Simulation summary

Task: estimate the r2SCAN meta-GGA result for triclinic OsCuAc₂O₈ (P-1).
Answer: me* 1.40 m₀

Task: estimate the r²SCAN+rVV10 result for triclinic (H₃O)C₂O₂Cl₂F·5H₂O (P-1).
Answer: Vzz at the F nucleus 28.7 ×10²¹ V/m² and η of the EFG at F 0.05

Q: What does r²SCAN+U give for tetragonal TaCrGaO₆ (P4₂nm)?
A: The total magnetic moment per atom is 0.22 μ_B/atom.

Task: estimate the r2SCAN meta-GGA result for Nb3Mn8Ga (R3m).
Answer: total magnetic moment per atom 0.00 μ_B/atom

Task: estimate the r2SCAN meta-GGA result for orthorhombic Au₄TiMg (Cmmm).
Answer: modulus of rigidity 46.9 GPa, elastic modulus 127 GPa, lateral contraction ratio ν 0.35, theoretical density 14 g/cm3, bulk modulus (K) 140 GPa and universal elastic anisotropy index 2.7

Task: estimate the r2SCAN meta-GGA result for tetragonal GaAuAg₂ (P4/mmm).
Answer: number of 4d electrons per silver atom in filled states 9.8, barycentre of the filled part of the Ag 4d band referenced to the Fermi energy -5.06 eV, number of 5d electrons per gold atom in filled states 9.7, barycentre of the filled part of the Au 5d band referenced to the Fermi energy -4.85 eV, number of 4s electrons per gallium atom in filled states 1.5 and barycentre of the filled part of the Ga 4s band referenced to the Fermi energy -6.44 eV

Task: estimate the r2SCAN meta-GGA result for hexagonal PdNiLa₂Ge₂ (P-6m2).
Answer: spectral reflectance R(λ) at 450 nm 38 %, spectral reflectance R(λ) at 550 nm 39 %, spectral reflectance R(λ) at 633 nm 51 % and spectral reflectance R(λ) at 650 nm 54 %

Task: estimate the r2SCAN meta-GGA result for orthorhombic Sn₆Nb₆La (Immm).
Answer: number of 5s electrons per tin atom in filled states 1.3, barycentre of the filled part of the Sn 5s band referenced to the Fermi energy -7.52 eV, number of 5p electrons per tin atom in filled states 2.7 and barycentre of the filled part of the Sn 5p band referenced to the Fermi energy -2.62 eV